Calculated properties

With r2SCAN+rVV10+SOC, we obtain for free-standing pentagonal PdSe₂ ML with As on one Se site (remark: such values missed their lab check) a (+/0) level relative to the valence band maximum of -0.18 eV, a (+/0) level's depth below the conduction band minimum of 1.78 eV, a vacuum-aligned ε(+1/0) of -5.78 eV, a (0/−) level relative to the valence band maximum of 1.02 eV, a (0/−) level's depth below the conduction band minimum of 0.58 eV and a vacuum-aligned ε(0/-1) of -4.58 eV.
With r²SCAN, we obtain for an extra Sn atom in amorphous Si2N2O (mean over cells' lowest sites) (remark: not checked against measurements; a learned potential made the glass; the guest binds to a flaw of the glass in some cells) a (2+/0) level relative to the valence band maximum of 1.15 eV.
With r²SCAN, we obtain for Pd on C's site in C (Fd-3m) (in its lowest form at each charge) (remark: the spin is unsure) a (+/0) level relative to the valence band maximum of 1.82 eV, a pressure dependence of the (+1/0) level above EV, d(ET − EV)/dP of 4 meV/GPa and a pressure coefficient of the energy separation from the (+1/0) level up to the CBM of 2 meV/GPa.
Calculations on rhenium on the tin site in rutile SnO₂ (P4₂/mnm, no. 136) (net magnetization 1 μB (q = +2), 2 μB (q = +1)) with r²SCAN (remark: this method missed its lab check) yield a (2+/+) level relative to the valence band maximum of 1.14 eV and a (2+/+) level's depth below the conduction band minimum of 0.64 eV.
With G0W0@r2SCAN + r2SCAN+rVV10 relaxation energies, we obtain for interstitial B in Bi3SbTe6 (R-3m) (an ordered alloy) (remark: a lower state may be missing; spin-orbit coupling matters here, and is left out; not converged with the cell's size; not checked against measurements) a (3+/+) level relative to the valence band maximum of 0.33 eV.
Calculations on interstitial silicon in 3C-SiC (F4̄3m, no. 216) (net magnetization 1 μB (q = +1), 0 μB (q = 0)) with DD-r2SCAN (remark: one charge is never the lowest (negative U)) yield a (+/0) level relative to the valence band maximum of 1.71 eV and a (+/0) level's depth below the conduction band minimum of 0.89 eV.
With r2SCAN with HSE06 band edges, we obtain for rhenium on the boron site in Al₇BN₈ (Cm, no. 8) (ordered phase of the alloy) (remark: spin-orbit coupling matters here, and is left out; less sure for a partly filled d or f shell; a charge may not be stable; an unsure finite-size correction; the host's gap may be too narrow) a (4+/3+) level relative to the valence band maximum of 0.17 eV and a (4+/3+) level's depth below the conduction band minimum of 4.91 eV.
Calculations on the complex formed by copper on the zinc site and a hydrogen interstitial in wurtzite ZnO (P6₃mc, no. 186) (net magnetization 1 μB (q = +1), 0 μB (q = 0)) with r²SCAN (remark: this method missed its lab check) yield a (+/0) level relative to the valence band maximum of 0.79 eV and a (+/0) level's depth below the conduction band minimum of 0.47 eV.
Calculations on zinc on the hafnium site in HfZrO₄ (P1̄, no. 2) (ordered phase of the alloy) with r2SCAN with HSE06 band edges + a polaron self-interaction correction (remark: a charge may not be stable; the host's gap may be too narrow; the carriers probably lie mostly on the host's atoms) yield a (0/−) level relative to the valence band maximum of 1.19 eV, a (0/−) level's depth below the conduction band minimum of 4.19 eV, a (−/2−) level relative to the valence band maximum of 1.24 eV and a (−/2−) level's depth below the conduction band minimum of 4.14 eV.
With DD-RSH-CAM, we obtain for nickel on the hafnium site in tetragonal HfO₂ (remark: less sure for a partly filled d or f shell; this method missed its lab check) a (5+/3+) level relative to the valence band maximum of 1.92 eV, a (5+/3+) level's depth below the conduction band minimum of 5.43 eV, a (3+/−) level relative to the valence band maximum of 2.19 eV, a (3+/−) level's depth below the conduction band minimum of 5.16 eV, a (−/2−) level relative to the valence band maximum of 2.23 eV and a (−/2−) level's depth below the conduction band minimum of 5.12 eV.
Calculations on F on O's site next to interstitial H in α-Al2O3 (R-3c) (net spin 1 μB at charge -1 and 0 μB at charge -2, in a metastable form at charge -1) with DD-r2SCAN (remark: one charge is never the lowest (negative U); it has rearranged away from the named sites) yield a (−/2−) level relative to the valence band maximum of 8.35 eV and a (−/2−) level's depth below the conduction band minimum of 1.80 eV.
With rev-vdW-DF2, we obtain for Ni substituting for W adjacent to V_Se in free-standing monolayer 2H-WSe₂ (remark: such values missed their lab check) a (+/0) level relative to the valence band maximum of 0.08 eV, a (+/0) level's depth below the conduction band minimum of 1.52 eV, a vacuum-aligned ε(+1/0) of -5.23 eV, a (0/−) level relative to the valence band maximum of 1.19 eV, a (0/−) level's depth below the conduction band minimum of 0.41 eV and a vacuum-aligned ε(0/-1) of -4.12 eV.
Calculations on the complex formed by hafnium on the gallium site and magnesium on the gallium site in β-Ga₂O₃ (energetically preferred configuration in each charge state) with DD-r2SCAN (remark: not checked against measurements) yield a (+/0) level relative to the valence band maximum of 1.25 eV, a pressure dependence of the (+1/0) level above EV, d(ET − EV)/dP of -8 meV/GPa and a pressure coefficient of the energy separation from the (+1/0) level up to the CBM of 53 meV/GPa.
Calculations on interstitial Mo in ferroelectric LiNbO3 (R3c) with DD-RSH-CAM (remark: a lower state may be missing; less sure for a partly filled d or f shell; a charge may not be stable; the guest may have taken a host atom's site; this method missed its lab check) yield a (2+/+) level relative to the valence band maximum of 5.05 eV and a (2+/+) level's depth below the conduction band minimum of 1.14 eV.
Calculations on Pt on Bi's site in rhombohedral Bi2Se3 (R-3m) with DD-RSH-CAM (remark: spin-orbit coupling matters here, and is left out; less sure for a partly filled d or f shell; this method missed its lab check) yield a (+/−) level relative to the valence band maximum of 0.56 eV and a (+/−) level's depth below the conduction band minimum of 0.18 eV.
With HSE, we obtain for interstitial F in MgZn7Se8 (F-43m) (an ordered alloy) (remark: a lower state may be missing; the host's gap may be too narrow; this method missed its lab check) a (+/−) level relative to the valence band maximum of 0.59 eV and a (+/−) level's depth below the conduction band minimum of 1.90 eV.
With r2SCAN+rVV10 with HSE06 band edges + a hydrogenic model with r2SCAN's band mass, we obtain for magnesium on the bismuth site in rhombohedral Bi₂Te₃ (R3̄m, no. 166) (remark: spin-orbit coupling matters here, and is left out; this method missed its lab check) a (0/−) level relative to the valence band maximum of 0.00 eV and a (0/−) level's depth below the conduction band minimum of 0.84 eV.
With r²SCAN, we obtain for Mg on Al's site next to Zn on Al's site in wurtzite AlN (P63mc) (in its lowest form at each charge) (remark: not checked against measurements) a (0/−) level relative to the valence band maximum of 0.35 eV, a pressure dependence of the (0/-1) level above EV, d(ET − EV)/dP of 1 meV/GPa and a pressure coefficient of the energy separation from the (0/-1) level up to the CBM of 41 meV/GPa.
With HSE, we obtain for the complex formed by a substitutional antimony dopant and a substitutional tellurium dopant in diamond cubic Si (net magnetization 0 μB (q = +3), 1 μB (q = +2)) (remark: the pair isn't bound at some charges) a (3+/2+) level relative to the valence band maximum of 0.07 eV and a (3+/2+) level's depth below the conduction band minimum of 1.07 eV.
Calculations on scandium on the titanium site in tausonite (SrTiO₃) with r2SCAN with HSE06 band edges (remark: less sure for a partly filled d or f shell; the host's gap is unsure; set by a bond between the host's own atoms, which hardly bind the guest; this method missed its lab check) yield a (+/−) level relative to the valence band maximum of 0.32 eV and a (+/−) level's depth below the conduction band minimum of 3.01 eV.
With DD-r2SCAN, we obtain for antimony on the hafnium site in zircon-type HfSiO₄ (net magnetization 0 μB (q = -3), 1 μB (q = -4)) (remark: one charge is never the lowest (negative U)) a (3−/4−) level relative to the valence band maximum of 7.42 eV and a (3−/4−) level's depth below the conduction band minimum of 1.16 eV.
With DD-RSH-CAM, we obtain for iron on the lead site in Pb₂ZrTiO₆ (R3m, no. 160) (lattice site of multiplicity 3 and Wyckoff letter a, bonded to 9 O, bond lengths averaging 2.77 Å) (remark: a lower state may be missing; less sure for a partly filled d or f shell; a charge may not be stable; this method missed its lab check) a (0/−) level relative to the valence band maximum of 3.27 eV and a (0/−) level's depth below the conduction band minimum of 1.15 eV.
With DD-r2SCAN, we obtain for silicon on the boron site in h-BN (net magnetization 0 μB (q = +1), 1 μB (q = 0)) a (+/0) level relative to the valence band maximum of 4.03 eV and a (+/0) level's depth below the conduction band minimum of 2.71 eV. In experiments on BN (h-BN, P63/mmc), the defect level below the conduction band is 1.2 eV (film, for Si, donor, approximate, measured above 700 K, temperature-dependent resistivity). In experiments on BN (hexagonal, P63/mmc), the defect level below the conduction band is 1.2 eV (film, for Si, donor, measured above 700 K, temperature-dependent resistivity).
With r2SCAN with HSE06 band edges, we obtain for interstitial Ta in luzonite Ga3AlAs4 (P-43m) (an ordered alloy) (remark: a lower state may be missing; spin-orbit coupling matters here, and is left out; less sure for a partly filled d or f shell; a charge may not be stable) a (0/−) level relative to the valence band maximum of 1.63 eV and a (0/−) level's depth below the conduction band minimum of 0.04 eV.
Calculations on molybdenum on the zinc site in zinc-blende ZnSe with DD-RSH-CAM (remark: less sure for a partly filled d or f shell) yield a (2+/+) level relative to the valence band maximum of 0.91 eV and a (2+/+) level's depth below the conduction band minimum of 2.17 eV.
With DD-RSH-CAM, we obtain for a silver interstitial in rhombohedral perovskite LaAlO₃ (remark: a lower state may be missing; the guest may have taken a host atom's site; not converged with the cell's size; less sure for a partly filled d or f shell; r2SCAN misplaces the host's 4f levels; the host's gap may be too wide; this method missed its lab check) a (+/−) level relative to the valence band maximum of 5.74 eV and a (+/−) level's depth below the conduction band minimum of 0.68 eV.
With HSE, we obtain for tin on the phosphorus site in InAl₃P₄ (P4̄3m, no. 215) (ordered phase of the alloy) (remark: the host's gap may be too narrow; not checked against measurements) a (+/0) level relative to the valence band maximum of 0.55 eV, a (+/0) level's depth below the conduction band minimum of 1.86 eV, a (0/−) level relative to the valence band maximum of 1.07 eV and a (0/−) level's depth below the conduction band minimum of 1.34 eV.
Calculations on the complex formed by gallium on the magnesium site and a missing magnesium atom in rock-salt MgO (energetically preferred configuration in each charge state) with HSE (remark: not checked against measurements) yield a (+/0) level relative to the valence band maximum of 0.41 eV, a pressure dependence of the (+1/0) level above EV, d(ET − EV)/dP of -6 meV/GPa and a pressure coefficient of the energy separation from the (+1/0) level up to the CBM of 71 meV/GPa.
Calculations on C on Si's site next to interstitial H in alpha-quartz SiO2 (P3221) (net spin 1 μB at charge 0 and 0 μB at charge -1, in a metastable form at charge 0) with DD-r2SCAN (remark: one charge is never the lowest (negative U)) yield a (0/−) level relative to the valence band maximum of 6.44 eV and a (0/−) level's depth below the conduction band minimum of 4.14 eV.
With r2SCAN+rVV10 on r2SCAN geometries, we obtain for an extra Ti atom in amorphous Si2N2O (mean over cells' lowest sites) (remark: not checked against measurements; a learned potential made the glass; the guest binds to a flaw of the glass in some cells) a (2+/+) level relative to the valence band maximum of 0.81 eV and a (+/0) level relative to the valence band maximum of 2.22 eV.
Calculations on cobalt on the yttrium site in cubic Y₂O₃ (6-fold O-coordinated Y site, mean distance 2.28 Å, total magnetic moment 6 μB for q = +2 and 5 μB for q = +1, metastable configuration for q = +1) with DD-r2SCAN (remark: the same atoms are lower as another defect; the spin is unsure) yield a (2+/+) level relative to the valence band maximum of 1.40 eV and a (2+/+) level's depth below the conduction band minimum of 5.42 eV.
With HSE, we obtain for B on Ge's site next to a vacancy of Ge in zinc-blende SiGe (F-43m) (an ordered alloy, net spin 0 μB at charge -1 and 1 μB at charge -2, in a metastable form at charge -1) (remark: the same atoms are lower as another defect; the spin is unsure; the pair isn't bound at some charges) a (−/2−) level relative to the valence band maximum of 0.65 eV and a (−/2−) level's depth below the conduction band minimum of 0.44 eV.